Calculated properties

Calculations on thermal atomic layer deposition of NiSi on NiSi(010) (Ni/Si-terminated, axes b < a < c), doses Ni(CH<sub>2</sub>CHCH<sub>2</sub>)<sub>2</sub>, SiH<sub>4</sub>, H<sub>2</sub> in sequence (doses: 10 Pa for 2 s then 100 Pa for 10 s then 100 Pa for 10 s, with 5 s purges) with a mean-field microkinetic model on RPBE//rev-vdW-DF2 (worse than guessing on published processes) (remark: this model missed its lab check; growth from the precursor alone may be false; the precursor already loosens a ligand as it lands; the model has no sink for the precursor's carbon, so any that stays limits growth; saturation is unsure, as dense layers rebuild the surface; self-limited growth, off the film's composition; the amount may depend on the film's assumed reach; the precursor alone deposits more if its residues can form a compound; growth that counts as self-limited may still rise with the dose) yield a net number of Ni atoms deposited per unit area per cycle at 300 °C of 15 atoms/nm² and a net number of Si atoms deposited per unit area per cycle at 300 °C of 31 atoms/nm². Calculations on thermal ALD of NiSi2 on Si-terminated NiSi2(111) from Ni(EtCp)2, then SiH2I2 (doses: 10 Pa for 2 s then 100 Pa for 10 s, with 5 s purges) with a mean-field microkinetic model on RPBE//rev-vdW-DF2 (worse than guessing on published processes) (remark: this model missed its lab check; growth from the precursor alone may be false; the model has no sink for the precursor's carbon, so any that stays limits growth; saturation is unsure, as dense layers rebuild the surface; no growth of NiSi2; that may be false, as this functional puts deposition too far uphill) yield a net number of Ni atoms deposited per unit area per cycle at 100 °C of 0.00 atoms/nm², a net number of Si atoms deposited per unit area per cycle at 100 °C of 0.00 atoms/nm², a net number of Ni atoms deposited per unit area per cycle at 200 °C of 0.00 atoms/nm², a net number of Si atoms deposited per unit area per cycle at 200 °C of 0.00 atoms/nm², a net number of Ni atoms deposited per unit area per cycle at 300 °C of 0.00 atoms/nm² and a net number of Si atoms deposited per unit area per cycle at 300 °C of 0.00 atoms/nm². With a mean-field microkinetic model on optB88-vdW//rev-vdW-DF2 (worse than guessing on published processes), we obtain for thermal ALD of Ni on the (111) surface of Ni with alternating Ni(Me-amd)2 and CH<sub>3</sub>OH pulses, precursor first (doses: 10 Pa for 2 s then 100 Pa for 10 s, with 5 s purges, Me-amd: N,N'-dimethylacetamidinate) (remark: this model missed its lab check; the model has no sink for the precursor's carbon, so any that stays limits growth; no growth of Ni, with solid C favoured; that may be false, as this functional puts deposition too far uphill) a net number of Ni atoms deposited per unit area per cycle at 100 °C of 0.00 atoms/nm², a net number of Ni atoms deposited per unit area per cycle at 200 °C of 0.00 atoms/nm², a net number of Ni atoms deposited per unit area per cycle at 300 °C of 0.00 atoms/nm² and a net number of Ni atoms deposited per unit area per cycle at 400 °C of 0.011 atoms/nm².